{"compound": "Ba2CrO4 (barium chromium oxide)", "space_group": "Pnma, orthorhombic", "system": "double counting: following, kelvin: 600", "method": "PBEsol+DMFT at 600 K, paramagnetic", "gap of the paramagnet by DMFT [eV]": 1.4, "paramagnet's largest lasting local moment along one axis by DMFT [μB]": 1.9, "largest instantaneous local moment along one axis by DMFT [μB]": 2.24}